Simulation summary

We ran HSE06@PBE on ZnN2O6 (Pa-3) (-2.4% axial strain in the [110] direction) and found that its calculated band gap Eg is 5.5 eV.
We ran r²SCAN on SrCaSnPbTe4 (P2/m) (+3% uniaxial strain along [010]) and found that its hole effective mass (harmonic mean over directions) is 0.306 m_e.